Co2NiCu2(001) [Immm], 18.6 Å thin film by r²SCAN (remark: doubtful: it includes the strain energy of another functional's geometry) => specific surface energy 2.76 J/m²
WGe2 [I4/mmm], (001) surface, 8.3 Å film by GGA-PBE => electron work function 4.53 eV
TiGeO4 [P-421m] by LAK => calculated maximum bandgap in the neighbourhood of the Fermi energy 2.133 eV, calculated energy gap between occupied and unoccupied states 2.133 eV
SbSn2 [P2] by GGA-PBEsol => density of states N(E) averaged over approximately EF ± 0.4 eV 0.481 states/eV per atom